First-principles data

With r2SCAN+rVV10, we obtain for hexagonal Cs$_3$Ti$_2$Cl$_9$ in P6$_3$/mmc a ΔH$_f$ of -2.2 eV atom⁻¹. Calculations on tetragonal CsV$_2$HSe$_2$ in P4/mmm with r2SCAN+rVV10 yield a ΔH$_f$ of -1.0 eV atom⁻¹. Calculations on PrPd2Bi2 in P4/nmm with DFT-r2SCAN yield a ΔH$_f$ of -0.6 eV atom⁻¹. Calculations on BaAl2Si4 in Cmc21 with r2SCAN+D3 yield a ΔH$_f$ of -0.2 eV atom⁻¹. Calculations on orthorhombic LaPdGa in Pnma with DFT-r2SCAN yield a ΔH$_f$ of -0.9 eV atom⁻¹. With DFT-r2SCAN, we obtain for orthorhombic YbMnGe in Pnma a ΔH$_f$ of -0.6 eV atom⁻¹. Calculations on cubic LiBeP in F$\bar{4}$3m with DFT-HSE06 yield a ΔH$_f$ of -0.6 eV atom⁻¹. Calculations on cubic CuFeCr$_4$Se$_8$ in F$\bar{4}$3m with DFT-r2SCAN yield a ΔH$_f$ of -0.7 eV atom⁻¹.